First-principles data

amorphous Al2O3 with 7.2 OH per nm², carrying the product of O-H* + MoCp2H2 → O-MoH2(C5H5)* + CpH, reaction MoH2(C5H5)* + H2 → MoH3* + CpH, 1.11 nm² periodic slab model by HSE06-D3(BJ)//r2SCAN+rVV10 (remark: not checked against measurements; one patch of a glass that a learned potential made; the slab has a lower form) → ΔE_rxn (separated reactants → adsorbed products) 0.53 eV, overall reaction energy, separated reactants to separated products 2.98 eV, overall energy change from isolated reactants to isolated products (with annealing of the surface) 2.58 eV, energy of desorption of the volatile product 2.45 eV
amorphous SiO2 with 4.1 OH per 100 Å² of surface, reaction Ru(PhEt)(Et-chd) → Ru(PhEt)* + Et-chd (Ru(PhEt)(Et-chd) = (1-ethyl-1,4-cyclohexadiene)(ethylbenzene)ruthenium) at a full inhibitor layer of (dimethylamino)trimethylsilane (bound by SiMe3(NMe2) + H* → SiC3H9* + C2H7N; 2.8 per nm²), cell footprint 1.45 nm², gas pressure set to 10 Pa by transition-state theory on ωB97M-V//r2SCAN+rVV10 (remark: not checked against measurements; a higher saddle may lie on the way; crowded by its periodic images; from a constrained structure, not a true saddle; one patch of a glass that a learned potential made; other bonds change too; the constraint may raise the top; the slab has a lower form; the true top may be higher; with estimated vibrations) → log10 of the site-normalized net reaction rate in s⁻¹ at 150 °C, with competing channels neglected -37.0, log10 of the site-normalized net reaction rate in s⁻¹ at 250 °C, with competing channels neglected -30.3, log10 of the site-normalized net reaction rate in s⁻¹ at 350 °C, with competing channels neglected -25.8
W(110) (clean surface), reaction HfCl4 → HfCl3* + Cl* at a full inhibitor layer of 1,2-ethanedithiol (bound by ethanedithiol → C2H5S2* + ½ H2; 3.4 per nm²), less one molecule per cell,, 1.48 nm² periodic slab model by optB88-vdW//r2SCAN+rVV10 (remark: not checked against measurements; an unconfirmed saddle) → TS energy relative to separated reactants -1.97 eV, activation energy Ea referenced to the adsorbed state 0.33 eV, ΔETS = ETS(with inhibitor) − ETS(without inhibitor), best site on each surface 0.47 eV
bare TiN(100), tricarbonyl(trimethylenemethane)ruthenium adsorbed on a full inhibitor layer of acetone (bound by acetone → C3H5O* + ½ H2; 3.4 per nm²), less one molecule per cell,, 1.78 nm² cell, gas at 10 Pa by transition-state theory on r2SCAN+rVV10 (remark: not checked against measurements; with estimated vibrations) → log10 θeq of the intact molecule at 250 °C, neglecting reactions -6.8
disordered RuO2 layer on Ru(0001), with 3.8 OH per nm² (a model of ruthenium's native oxide), carrying the product of O-H* + MoO2Br2 → O-MoO2Br* + HBr, reaction MoO2Br* + H2 → MoHOBr(OH)*, cell footprint 1.57 nm², gas pressure set to 10 Pa by transition-state theory on r2SCAN+rVV10 (remark: not checked against measurements; one patch of a glass that a learned potential made; the product can fall back, so it assumes a further step that takes 1 s; with estimated vibrations) → log10 of the site-normalized net reaction rate in s⁻¹ at 150 °C, with competing channels neglected -15.2, log10 of the site-normalized net reaction rate in s⁻¹ at 250 °C, with competing channels neglected -14.5, log10 of the site-normalized net reaction rate in s⁻¹ at 350 °C, with competing channels neglected -14.1, log10 of the site-normalized net reaction rate in s⁻¹ at 450 °C, with competing channels neglected -13.8
β-Si3N4(0001) terminated with 6.0 Cl/nm² and 6.0 NH/nm², bis(cyclopentadienyl)ruthenium adsorbed, cell footprint 1.50 nm², gas pressure set to 10 Pa by transition-state theory on ωB97M-V//r2SCAN+rVV10 (remark: not checked against measurements) → log10 θeq of the intact molecule at 250 °C, neglecting reactions -8.1
hydroxylated m-ZrO2(-111) surface (4.5 bridging OH/nm²), reaction Zr(NMe2)4 → Zr(NMe2)3* + NMe2* (Zr(NMe2)4 = tetrakis(dimethylamido)zirconium) at a full inhibitor layer of aniline (bound by aniline + OH* → C6H6N* + H2O; 2.3 per nm²), less one molecule per cell,, 1.33 nm² periodic slab model by r2SCAN+rVV10 → atoms-in-molecules (AIM) charge of the reacting O atom at the transition state -1.32 e, atoms-in-molecules (AIM) charge of the reacting N atom at the transition state -1.24 e
amorphous MoO3 with an OH density of 4.1 nm⁻², as a model of native Mo oxide, reaction [C5H5N]* + Ru(tmm)(CO)3 → [C5H5N]Ru(tmm)(CO)2* + CO (Ru(tmm)(CO)3 = tricarbonyl(trimethylenemethane)ruthenium) at a full inhibitor layer of pyridine (bound by pyridine → C5H4N* + H*; 2.0 per nm²), less one molecule per cell,, cell footprint 1.46 nm², gas pressure set to 10 Pa by transition-state theory on rev-vdW-DF2//r2SCAN+rVV10 (remark: not checked against measurements; a structure isn't fully relaxed; from a constrained structure, not a true saddle; one patch of a glass that a learned potential made; with estimated vibrations) → log10(k/s⁻¹) from the adsorbed state at 250 °C -10.5
Ru(0001) (clean surface), reaction SiH2(NEt2)2 → C8H21N2Si* + H* (by C-H scission; SiH2(NEt2)2 = bis(diethylamino)silane) at a full inhibitor layer of butanethiol (bound by BuSH → C4H9S* + ½ H2; 5.7 per nm²), cell footprint 1.57 nm², gas pressure set to 10 Pa by transition-state theory on rev-vdW-DF2//r2SCAN+rVV10 (remark: not checked against measurements; a higher saddle may lie on the way; an unconfirmed saddle; assumes that the H is carried off; the inhibitors move aside, over an unknown barrier; with estimated vibrations) → log10 of the site-normalized net reaction rate in s⁻¹ at 150 °C, with competing channels neglected -34.4, log10 of the site-normalized net reaction rate in s⁻¹ at 250 °C, with competing channels neglected -28.5, log10 of the site-normalized net reaction rate in s⁻¹ at 350 °C, with competing channels neglected -24.5
aminated monoclinic HfO2(001), with 3.8 bridging NH2 and 3.8 bridging OH per nm², reaction O-H* + HfCl4 → O-HfCl3* + HCl, 1.06 nm² cell, gas at 10 Pa by transition-state theory on HSE06-D3(BJ)//r2SCAN+rVV10 (remark: not checked against measurements; the slab has a lower form) → activation energy from the local Arrhenius slope for gaseous product desorption at 250 °C 0.55 eV, base-10 logarithm of the product desorption rate constant in s⁻¹ at 250 °C 10.4
bare Cu(111), bis(ethylcyclopentadienyl)ruthenium adsorbed on a full inhibitor layer of butyltrihydroxysilane (bound by Si(nBu)(OH)3 → SiC4H11O3* + ½ H2; 5.4 per nm²), less one molecule per cell,, 1.48 nm² cell by transition-state theory on optB88-vdW//r2SCAN+rVV10 (remark: not checked against measurements; the reference layer relaxed to a lower form; with estimated vibrations) → base-10 logarithm of the rate constant for desorption of the intact molecule in s⁻¹ at 150 °C 10.4, base-10 logarithm of the rate constant for desorption of the intact molecule in s⁻¹ at 250 °C 11.9, base-10 logarithm of the rate constant for desorption of the intact molecule in s⁻¹ at 350 °C 12.9
ZnO(0001) (wurtzite, hydroxylated, bridging OH 5.6/nm²), reaction Ru(tmm)(CO)3 → Ru(tmm)(CO)2* + CO (Ru(tmm)(CO)3 = tricarbonyl(trimethylenemethane)ruthenium) at a full inhibitor layer of (dimethylamino)trimethylsilane (bound by SiMe3(NMe2) + H* → SiC3H9* + C2H7N; 2.8 per nm²), 1.44 nm² periodic slab model by optB88-vdW//r2SCAN+rVV10 (remark: not checked against measurements; a structure isn't fully relaxed; from a constrained structure, not a true saddle; the polar slab has an unscreened field) → TS energy relative to separated reactants 2.93 eV, activation energy Ea referenced to the adsorbed state 3.44 eV, ΔETS = ETS(with inhibitor) − ETS(without inhibitor), best site on each surface 2.45 eV
a-TiO2 (4.1 OH/nm²) bearing O-MoO2(acac)* formed by O-H* + MoO2(acac)2 → O-MoO2(acac)* + Hacac, reaction MoO2(acac)* + H2 → (MoO2(acac)·H2)* (with its H-H bond parted), 1.46 nm² periodic slab model by r2SCAN+rVV10 (remark: not checked against measurements; a structure isn't fully relaxed; one patch of a glass that a learned potential made; the precursor's own reaction is doubtful) → ΔE_rxn (separated reactants → adsorbed products, surface annealed) -0.17 eV
(2×1)-reconstructed Si(100) with each dimer atom capped by a single H compared with amorphous SiO2 bearing 4.1 OH/nm², initial uptake of MoOCl4 with no inhibitor, precursor gas at 10 Pa by transition-state theory on HSE06-D3(BJ)//r2SCAN+rVV10 (no better than guessing on published processes) (remark: r2SCAN+rVV10 missed its lab check on sticking probabilities; first steps on ideal surfaces, not a film's selectivity; one patch of a glass that a learned potential made; the slab has a lower form; this approach missed its lab check on selectivity; uptake on H-terminated Si is rough) → log10 of the ratio of the uptake rate on H-terminated Si to that on SiO2 at 250 °C -1.9, log10 of the ratio of the uptake rate on H-terminated Si to that on SiO2 at 400 °C -1.1, log10 of the ratio of the uptake rate on H-terminated Si to that on SiO2 at 550 °C -0.7
4H-SiC(0001) surface with one OH group bonded to each topmost Si, reaction Ru(dmbd)(CO)3 → Ru(dmbd)(CO)2* + CO (Ru(dmbd)(CO)3 = tricarbonyl(2,3-dimethylbutadiene)ruthenium), 0.98 nm² periodic slab model by rev-vdW-DF2//r2SCAN+rVV10 (remark: r2SCAN+rVV10 missed its lab check on barriers; from a constrained structure, not a true saddle; on the hexagonally stacked one of this polytype's two terraces) → activation energy Ea referenced to the adsorbed state 2.00 eV, TS energy relative to separated reactants 1.50 eV
Si(100)-(2×1), with one OH and one H on each dimer, and every OH on the same side of the row, MoOCl4 adsorbed, 1.18 nm² cell, gas at 10 Pa by transition-state theory on optB88-vdW//r2SCAN+rVV10 (remark: not checked against measurements; an electron probably moves on adsorption) → log10 θeq of the intact molecule at 250 °C, neglecting reactions -1.2